Computed values

| compound | symmetry | theory | calculated band gap [eV] |
|---|---|---|---|
| HfZrN2 | R-3m | PBEsol | 0.00 |